compound  case  method  remark  result
amorphous Ga-Zn oxide (Ga:Zn = 1:1)  O atom (bonded to 1 Ga and 2 Zn; 2.79 Å from the defect) at an O vacancy (charge 0; the missing O was bonded to 1 Ga and 2 Zn; nearest metals Zn at 1.4 Å, Ga at 1.7 Å, Zn at 1.9 Å, Ga at 3.1 Å and Ga at 3.4 Å)  HSE06 on r2SCAN geometries  such values missed their lab check; a learned potential made the glass  quadrupole coupling C_Q of ¹⁷O 4.34 MHz
amorphous In-Ga-O with In:Ga = 3:1  O atom (bonded to 3 In and 1 Ga; 3.27 Å from the defect) at an O vacancy holding one H (charge +1; as H on metal; the missing O was bonded to 4 In; nearest metals In at 2.0 Å, In at 2.2 Å, In at 2.4 Å, In at 2.6 Å and In at 3.3 Å)  LAK on r2SCAN geometries  such values missed their lab check; a learned potential made the glass  quadrupole coupling C_Q of ¹⁷O 1.25 MHz
amorphous In-Ga-Zn-O (In:Ga:Zn = 3:2:1)  O atom (bonded to 2 Ga and 1 Zn; to 1 In, 2 Ga and 1 Zn without the defect; 1.81 Å from the defect) at interstitial H (charge -1; as a hydroxyl; nearest metals Ga at 2.5 Å, Ga at 2.6 Å, Ga at 2.6 Å, In at 2.8 Å and In at 2.8 Å)  HSE06 on r2SCAN geometries  such values missed their lab check; a learned potential made the glass; it may ionize in a larger cell; metals trap two of the electrons, and in HSE06 such forms are almost never as stable as charge +1; includes a lasting rearrangement of the glass; the sign means little, as η is near 1  quadrupole coupling C_Q of ¹⁷O -3.70 MHz
amorphous In-Ga-O with In:Ga = 1:5  O atom (bonded to 3 Ga at 1.84 to 2.02 Å), defect-free quenched configuration #3  LAK on r2SCAN geometries  such values missed their lab check; a learned potential made the glass  quadrupole coupling C_Q of ¹⁷O 3.69 MHz
a-Ga2O3  O atom (bonded to 4 Ga at 1.85 to 2.16 Å), defect-free quenched configuration #6  LAK on r2SCAN geometries  such values missed their lab check; a learned potential made the glass  quadrupole coupling C_Q of ¹⁷O 2.00 MHz
amorphous In-Ga-Zn-O (In:Ga:Zn = 1:3:2)  O atom (bonded to 2 Ga and 1 Zn; 2.87 Å from the defect) at an O vacancy holding one H (charge -1; as H on metal; the missing O was bonded to 2 Ga and 2 Zn; nearest metals Ga at 1.8 Å, Zn at 2.2 Å, Ga at 2.4 Å, Zn at 3.3 Å and Ga at 3.6 Å)  HSE06 on r2SCAN geometries  such values missed their lab check; a learned potential made the glass; metals trap two of the electrons, and in HSE06 such forms are almost never as stable as charge +1  quadrupole coupling C_Q of ¹⁷O 4.87 MHz
amorphous In-Zn oxide (In:Zn = 2:1)  O atom (bonded to 2 In and 1 Zn at 2.06 to 2.11 Å), defect-free, quenched sample 7  r2SCAN with semicore states  such values missed their lab check; a learned potential made the glass  quadrupole coupling C_Q of ¹⁷O -1.73 MHz
amorphous In-Ga-O with In:Ga = 1:2  O atom (bonded to 1 In and 2 Ga; 2.75 Å from the defect) at an O vacancy holding one H (charge +1; as H on metal; the missing O was bonded to 3 Ga; nearest metals Ga at 1.7 Å, Ga at 1.9 Å, Ga at 2.2 Å, In at 3.2 Å and Ga at 3.7 Å)  HSE06 on r2SCAN geometries  such values missed their lab check; a learned potential made the glass; includes a lasting rearrangement of the glass  quadrupole coupling C_Q of ¹⁷O 5.33 MHz
amorphous Ga-Zn-O with Ga:Zn = 1:5  O atom (bonded to 4 Zn; 3.77 Å from the defect) at an O vacancy (charge 0; the missing O was bonded to 2 Ga and 1 Zn; nearest metals Ga at 1.6 Å, Ga at 1.8 Å, Zn at 2.5 Å, Zn at 3.0 Å and Zn at 3.4 Å)  r2SCAN meta-GGA  such values missed their lab check; a learned potential made the glass; the sign means little, as η is near 1  quadrupole coupling C_Q of ¹⁷O -2.73 MHz; field-gradient asymmetry η 0.95
amorphous Ga-Zn-O with Ga:Zn = 2:1  O atom (bonded to 1 Ga and 2 Zn at 1.83 to 1.98 Å), defect-free quenched configuration #6  r2SCAN with semicore states  such values missed their lab check; a learned potential made the glass  quadrupole coupling C_Q of ¹⁷O 5.32 MHz
amorphous Ga-Zn-O with Ga:Zn = 1:2  O atom (bonded to 1 Ga and 3 Zn at 1.85 to 2.32 Å), defect-free quenched configuration #3  r2SCAN with semicore states  such values missed their lab check; a learned potential made the glass  quadrupole coupling C_Q of ¹⁷O -3.41 MHz
amorphous In-Zn-O with In:Zn = 1:1  O atom (bonded to 2 In and 2 Zn; 3.30 Å from the defect) at an O vacancy with one H 4.1 Å away (charge -1; as H on metal; the missing O was bonded to 2 In and 2 Zn; the metals nearest to the vacant site are Zn at 1.6 Å, In at 1.8 Å, In at 2.5 Å, In at 3.1 Å and Zn at 3.3 Å)  r2SCAN meta-GGA  such values missed their lab check; a learned potential made the glass; metals trap two of the electrons, and in HSE06 such forms are almost never as stable as charge +1  quadrupole coupling C_Q of ¹⁷O -2.13 MHz; field-gradient asymmetry η 0.45